{"compound": "SrGa2TiO6", "space_group": "C2/c", "method": "r2SCAN shifted to the HSE06 gap", "E_onset (direct absorption, α = 1/μm) [eV]": 5.50, "computed excess of the optical onset over the energy gap [eV]": 0.16, "E_onset (direct absorption, α = 10/μm) [eV]": 5.85, "linear absorption coefficient (direct transitions, 589 nm) [per μm]": 0.00, "ideal solar cell efficiency η (thickness L = 0.5 μm, direct absorption) [%]": 0.0}